Calculated properties

crystal	case	method	result
cubic zirconium nitride	Cr-on-Zr substitution, 12.5% Cr doping	PBEsol+DMFT	largest screened d-shell local moment in the paramagnetic phase 2.342 μ_B; maximum short-time (τ = 0) d-shell moment 2.687 μ_B
ordered Hf0.25Zr0.25Ti0.5S2	Sb-on-Ti substitution in a sheet, 1 of 6 replaced	HSE06 hybrid DFT	calculated widest band gap in the vicinity of the Fermi level 0.542 eV; calculated energy gap between occupied and unoccupied states 0.000 eV